* orthorhombic strontium zinc oxide (SrZnO2) in Pnma: r2SCAN+rVV10 net magnetization 0.00 μ_B/atom
* trigonal Pd3Bi2Te2 in P3m1: vdW-DF-cx net magnetization 0.00 μ_B/atom
* hexagonal PrMgPt in P-62m: r²SCAN (remark: 4f moments left out) net magnetization 0.00 μ_B/atom
* orthorhombic Ni4B3 in Pnma: GGA-PBEsol net magnetization 0.00 μ_B/atom
* monoclinic Zn3BeTe4 in P21/m: r2SCAN+rVV10 net magnetization 0.00 μ_B/atom
* As2Te2Se in R-3m: r2SCAN+D4 net magnetization 0.00 μ_B/atom
* Ba4SrAu2O8 in I4/mmm: r²SCAN net magnetization 0.00 μ_B/atom
* Sm2TiO5 in Pnma: r²SCAN (remark: 4f moments left out) net magnetization 0.00 μ_B/atom
* orthorhombic LiPaO3 in C2221: r2SCAN+rVV10 net magnetization 0.00 μ_B/atom
* hexagonal ordered Sn0.25Ge0.75As in P-6m2: r2SCAN+rVV10 net magnetization 0.00 μ_B/atom
* TaNb2Au2C2 in R-3m: r²SCAN net magnetization 0.00 μ_B/atom
* WO3 in R3c: r2SCAN+U net magnetization 0.00 μ_B/atom